Calculated properties

Formula & Symmetry & System & Theory & Remark & Result \\
\hline
V5B6 & Cmmm & -1.2% biaxial strain in the (001) plane & DFT-PBEsol & - & mean density of states in a window of roughly ±0.4 eV centred on E$_{F}$ 0.364 states/eV per atom; E$_{strain}$ 5.352 meV per atom; mean in-plane stress σ$_{∥}$ (positive = tensile) -8.433 GPa \\
NiPtGe$_{4}$ & P2$_{1}$2$_{1}$2 & - & DFT-r2SCAN & - & mean density of states in a window of roughly ±0.4 eV centred on E$_{F}$ 0.362 states/eV per atom \\
MgCdY6Si4 & P4/mmm & on the lattice of MgCdY6Al4 & DFT-r2SCAN & - & mean density of states in a window of roughly ±0.4 eV centred on E$_{F}$ 0.752 states/eV per atom \\
Rh$_{3}$Cu$_{2}$Ag$_{2}$ & Amm2 & - & DFT-r2SCAN & - & mean density of states in a window of roughly ±0.4 eV centred on E$_{F}$ 0.828 states/eV per atom; spin polarisation in the vicinity of the Fermi level -16.00 %; max. atomic spin moment m$_{s}$ 0.685 μB; total-energy difference E − E(ordered Cmcm) -14.44 meV per atom \\
Cr$_{2}$NiAu & P4/mmm & uniaxial strain ε = +1.2% along [110] & PBEsol+SOC & - & mean density of states in a window of roughly ±0.4 eV centred on E$_{F}$ 1.071 states/eV per atom; max. atomic spin moment m$_{s}$ 2.160 μB; largest orbital moment magnitude on any atom 0.005 μB \\
Fe$_{3}$Co$_{6}$Ni$_{2}$Pd$_{4}$ & P1 & - & DFT-HSE06 & doubtful: the cells may be in different spin or electronic states, so their differences needn't come from the stated change & mean density of states in a window of roughly ±0.4 eV centred on E$_{F}$ 0.297 states/eV per atom; spin polarisation in the vicinity of the Fermi level -28.53 % \\
TaNb$_{2}$Si$_{6}$ & I2$_{1}$2$_{1}$2$_{1}$ & I212121 ordering, 67% unlike pairs & MVS & - & mean density of states in a window of roughly ±0.4 eV centred on E$_{F}$ 0.276 states/eV per atom \\
BaNi4O7 & P63/m & - & DFT-HSE06 & - & mean density of states in a window of roughly ±0.4 eV centred on E$_{F}$ 0.178 states/eV per atom; spin polarisation in the vicinity of the Fermi level -99.93 %; max. atomic spin moment m$_{s}$ 1.737 μB \\